DFT results

Calculations on the point defect Zn_Ga in ordered In₀.₅Ga₀.₅Se [P3̄m1] (doped at 1 in 8, biaxially strained by -1.2% in the (0001) plane) with PBE+D4 (remark: doubtful: it includes the strain energy of another functional's geometry) yield a substitution energy of 0.53 eV.
Calculations on the point defect Cd_Al (site 2 of 4) in ordered AlSe₀.₇₅S₀.₂₅ [P3m1] (doped at 1 in 16, biaxially strained by +3% in the (0001) plane) with MACE-MPA-0+D3(BJ) (machine-learned potential) yield a substitution energy of 0.93 eV.
With MS2, we obtain for the point defect Au_Pt in PtPdSi [I4̄m2] (1 out of 8) (remark: doubtful: it includes the strain energy of another functional's geometry) a substitution energy of 1.37 eV.
With SevenNet-l3i5 (machine-learned potential), we obtain for the point defect Ga_Cd (site 2 of 3) in ordered Mg₀.₄Cd₀.₆Te [Cm] (1 out of 9) a substitution energy of 0.45 eV.
Calculations on the point defect S_Se (next to 3 Ti) in TiPtSe₄ [P3̄m1] (1 out of 16) with PBE+D3(BJ) yield a substitution energy of -0.36 eV.
With vdW-DF-cx, we obtain for the point defect La_Ca in CaCH₂O₃Cl [C2/m] (1 out of 4) (remark: doubtful: it includes the strain energy of another functional's geometry) a substitution energy of 0.25 eV.
With PBE+D3(BJ), we obtain for I substituting for S in a sheet of InS (1 in 18) (remark: doubtful: it includes the strain energy of another functional's geometry) a substitution energy of 1.24 eV.
With PET-OMat-S (machine-learned potential), we obtain for the point defect Bi_Sn in Zr₄CdSnC₂ [P6̄m2] (1 out of 4) a substitution energy of 0.61 eV.
Calculations on the point defect Ga_Si in ordered Hf₀.₅Zr₀.₅SiSe₀.₇₅S₀.₂₅ [Cm] (1 out of 16) with GGA-PBE (remark: doubtful) yield a substitution energy of 0.71 eV.
With PBE+D3(BJ), we obtain for the point defect Sn_Bi in BiVS₄ [P6̄m2] (1 out of 4) a substitution energy of -0.96 eV.
Calculations on the point defect P_Te (3-fold site) in SnSb₂S₂Te₂ [R3m] (1 out of 8) with rev-vdW-DF2 yield a substitution energy of 0.43 eV.
Calculations on the point defect Mo_Ti in TiTaSi₄ [C2] (1 out of 5) with PET-MAD-S 1.6 (machine-learned potential) yield a substitution energy of 1.23 eV.
With GGA-PBEsol, we obtain for the point defect N_O (6-fold site) in ordered Rb₀.₅Na₀.₅HO [Pm] (1 out of 12) a substitution energy of 4.87 eV.
With GGA-PBE, we obtain for In substituting for Cd in CdZnSe2 [R3m] (1 in 7) a substitution energy of 0.85 eV.
With PBE+D3(BJ), we obtain for In substituting for W in NbWSe2Te2 [P-6m2] (1 in 4) a substitution energy of 2.60 eV.
With PET-MAD-S 1.6 (machine-learned potential), we obtain for Pb substituting for In (next to 3 In and 11 Li) in Li5In4 [P-3m1] (1 in 16) a substitution energy of 0.27 eV.